LaY₅C₃Se₃ (Cm) / r2SCAN+SOC (remark: doubtful: it includes the strain energy of another functional's geometry) / energy of mixing from Y2CSe and La2CSe in the R-3m structure 18.58 meV/atom
La₄Y₂C₃Se₃ (C2/m) / r2SCAN (remark: doubtful: the cell and its end members may not have kept one structure) / energy of mixing from Y2CSe and La2CSe in the R-3m structure 28.02 meV/atom